{"compound": "YSc3Ge8", "space_group": "C222", "method": "MACE-MPA-0 (machine-learned potential)", "remark": "doubtful: the cell and its end members may not have kept one structure", "mixing energy relative to YGe2 and ScGe2 in the I41/amd structure [meV/atom]": 14.14}
{"compound": "ScYGe4", "space_group": "No. 13", "method": "r2SCAN+SOC", "remark": "doubtful: it includes the strain energy of another functional's geometry", "mixing energy relative to YGe2 and ScGe2 in the I41/amd structure [meV/atom]": 17.62}